{"compound": "β-Si3N4(0001) with surface group densities of 6.0 nm⁻² (OH) and 6.0 nm⁻² (NH)", "system": "reaction O-H* + MoO2Br2 → O-MoO2Br* + HBr, 1.50 nm² cell, gas at 10 Pa", "method": "transition-state theory on ωB97M-V//r2SCAN+rVV10", "remark": "r2SCAN+rVV10 missed its lab check on sticking probabilities; the slab has a lower form", "common logarithm of the net per-site reaction rate in s⁻¹ at 150 °C, competition from other reactions ignored": -2.2, "common logarithm of the net per-site reaction rate in s⁻¹ at 250 °C, competition from other reactions ignored": -1.9, "common logarithm of the net per-site reaction rate in s⁻¹ at 350 °C, competition from other reactions ignored": -1.6, "common logarithm of the net per-site reaction rate in s⁻¹ at 450 °C, competition from other reactions ignored": -1.4}
{"compound": "the gas-phase dissociative electron attachment e⁻ + MgCp(SMe) → Mg(SMe)⁻ + Cp", "method": "r2SCAN-D4//ωB97X-D3(BJ)", "remark": "not checked against measurements", "thermochemical threshold at 0 K [eV]": 2.19}
{"compound": "single Ru adatom on Cu(100) with Ag in a quarter of its top layer", "method": "r2SCAN+rVV10", "remark": "this method missed its lab check on metal adatoms; the adatom is metastable, as it's lower once it enters or rearranges the surface; the added element's arrangement is assumed", "adatom adsorption energy, E_ads = E(slab+atom) − E(slab) − E(atom) [eV]": -3.598}
{"compound": "5 ML film of MoS2 with layer sequence (AbA)(BcB)(CaC)(AbA)(BcB)", "system": "sites lettered from the bottom, anions in capitals", "method": "HSE06 on r2SCAN+rVV10 geometries", "remark": "not checked against measurements", "energy of the valence band top at the Gamma point measured from the vacuum level above [eV]": -5.837, "projected weight of the highest-energy valence band state on layer 1 from the bottom [%]": 1, "projected weight of the highest-energy valence band state on layer 2 from the bottom [%]": 10, "projected weight of the highest-energy valence band state on layer 3 from the bottom [%]": 32, "projected weight of the highest-energy valence band state on layer 4 from the bottom [%]": 42, "projected weight of the highest-energy valence band state on layer 5 from the bottom [%]": 14}
{"compound": "the gas-phase reaction Ga(NMe2)3 + H2O → Ga(NMe2)2(OH) + HNMe2", "method": "transition-state theory on CCSD(T)//PBE0-D3(BJ)", "remark": "not checked against measurements; the reactants first form a complex; the barrier from the reactants' complex may be much higher", "log10 of the pseudo-first-order rate coefficient (s⁻¹) at 200 °C under 100 Pa of the co-reactant": 4.1, "log10 of the pseudo-first-order rate coefficient (s⁻¹) at 300 °C under 100 Pa of the co-reactant": 3.8, "log10 of the pseudo-first-order rate coefficient (s⁻¹) at 400 °C under 100 Pa of the co-reactant": 3.6}
{"compound": "H interstitial in amorphous InGaZnO4 (cooling rate 270 K/ps)", "system": "charge +1, as a hydroxyl whose O is bonded to Ga at 1.87 Å, In at 2.14 Å, with the next O 1.55 Å from H", "method": "DFT-r2SCAN", "remark": "a learned potential made the glass; this method's wavenumbers just missed their lab check", "harmonic vibrational frequency of the O-H stretch [1/cm]": 2617, "bond length d(O-H) [Å]": 1.022, "net atomic charge of H from Bader analysis [e]": 0.64}
{"compound": "nickel monoaluminide (NiAl)", "space_group": "#221", "system": "under a constant hydrostatic pressure of 4 GPa, in tension along [100], other stresses relaxed, stress and strain counted from the hydrostatic state", "method": "DFT-r2SCAN", "remark": "past the first instability in r2SCAN", "dilatation at 40% applied strain in tension [%]": 11.4, "dilatation at 42.5% applied strain in tension [%]": 12.9, "dilatation at 45% applied strain in tension [%]": 14.5, "dilatation at 47.5% applied strain in tension [%]": 16.0, "dilatation at 50% applied strain in tension [%]": 17.6, "dilatation at 52.5% applied strain in tension [%]": 19.3}
{"compound": "bixbyite indium oxide", "space_group": "#206", "system": "K_In defect, S6-symmetric In site, charge -2, no free-carrier scattering, 1e20 defects/cm³", "method": "PBEsol (partly with r2SCAN force constants) + T-matrix and Boltzmann transport", "remark": "the same calculation in r2SCAN missed its lab check on dopants that give free carriers; rough, as an atom is too loosely held to be harmonic", "mean inverse phonon lifetime at 0.5 THz from the defect mass difference alone [ns⁻¹]": 0.0073, "mean inverse phonon lifetime at 1 THz from the defect mass difference alone [ns⁻¹]": 0.11, "mean inverse phonon lifetime at 1.5 THz from the defect mass difference alone [ns⁻¹]": 0.54, "mean inverse phonon lifetime at 2 THz from the defect mass difference alone [ns⁻¹]": 1.8, "mean inverse phonon lifetime at 3 THz from the defect mass difference alone [ns⁻¹]": 14, "mean inverse phonon lifetime at 4 THz from the defect mass difference alone [ns⁻¹]": 31}